According to PBEsol, for the best-conducting or the mean polarisation, Tl2MgCa in No. 225 (wavelength: 555, thickness: 10) (remark: above a zero of ε1 at 2.73 eV that is too damped to count) has a lowest plasmon energy ħω_p (highest-conductivity or averaged polarization) of 10.55 eV. At the r2SCAN level, Si3P2 in Imma shows a V/N of 22.5 Å3/atom. According to r2SCAN+rVV10, RbGeIBr2 in No. 38 has a density ρ of 4.08 g/cm^3 and a crystal binding energy relative to isolated atoms of 2.92 eV per atom. At the r2SCAN level, Al2Lu3F15 in No. 167 shows an electronic part of the relative permittivity (ε_el) of 2.00, a minimum optical phonon frequency at q = 0 of 39 cm^-1 and a wavenumber of the highest vibrational mode at the Brillouin zone center with TO–LO splitting of 713 cm^-1. At the r2SCAN level, SnNi3NaS2 in No. 166 shows a density ρ of 5.12 g/cm^3, a crystal binding energy relative to isolated atoms of 3.96 eV per atom and an electronic density of states at the Fermi level N(E_F) of 0.231 per eV per atom. According to r2SCAN, BeLi2Si in No. 194 has a density ρ of 1.52 g/cm^3, an energy above the lowest-energy combination of other phases of -21 meV atom⁻¹, a crystal binding energy relative to isolated atoms of 3.13 eV per atom and an electronic density of states at the Fermi level N(E_F) of 0.08 per eV per atom. According to PBEsol, NaCoC2O6 in No. 148 has a ΔE_f of -1.45 eV per atom. According to HSE06 with spin-orbit coupling, CuTlSe2 in No. 115 has a HSE06 band gap including spin–orbit coupling of 0.00 eV and a topological energy gap from the HSE06 hybrid functional of 0.00 eV. According to r2SCAN+rVV10, Cs4PtAu3 in P-6m2 has a V/N of 38.2 Å3/atom. According to rev-vdW-DF2, Cu3Sr2O5 in No. 71 has a ΔE_f of -1.59 eV per atom. According to r2SCAN+rVV10, Li5KSe3 in No. 38 has a ΔE_f of -1.39 eV per atom. According to r2SCAN, from the Fermi surface, Zr4ONCl4 in No. 164 has a mean intraband plasma frequency of 3.60 eV.